Calculated properties

We ran GGA-PBEsol on VF3 (Pnma) and found that its total magnetic moment per atom is 0.50 μB/atom.

We ran r2SCAN+SOC on Pb incorporated on the Sn sublattice (Pb<sub>Sn</sub>) in D019 Ti<sub>3</sub>Sn (substitution level 1/6) and found that its electronic density of states near the Fermi level (within about 0.4 eV) is 1.124 states/eV per atom.

When the neutral Zr vacancy (V<sub>Zr</sub>) (15-fold site) in In1 N1 Zr3 (Cmcm) (30-atom host supercell) is calculated with WC, the electronic density of states near the Fermi level (within about 0.4 eV) is 0.672 states/eV per atom.

We ran MVS on the (110) Ag1 Au1 In1 surface (I4mm) (7.6 Å thick film) and found that its electronic density of states near the Fermi level (within about 0.2 eV) is 0.393 states/eV per atom.

When vanadium incorporated on the Mg sublattice in antifluorite Mg<sub>2</sub>Ge (substitution level 1/32) is calculated with r2SCAN+rVV10, the net spin magnetic moment per cell is 3 Bohr magnetons and the largest atomic spin magnetic moment is 2.474 Bohr magnetons.

We ran PET-MAD-S 1.6 (machine-learned potential) on the (311) Cu3 Ge1 surface (Pm-3m) (6.6 Å thick film) and found that its surface energy per unit area is 1.29 J m-2.

When Hf incorporated on the Ti sublattice (Hf<sub>Ti</sub>) (14-fold site) in Sn1 Ti2 (P6<sub>3</sub>/mmc) (substitution level 1/24) is calculated with PET-OMat-S (machine-learned potential), the substitution energy is -0.01 eV.

We ran HISS on Al incorporated on the Si sublattice (Al<sub>Si</sub>) (site 5 of 6) in Si8 Ti3 V1 (C2) (substitution level 1/24) and found that its electronic density of states near the Fermi level (within about 0.4 eV) is 0.198 states/eV per atom.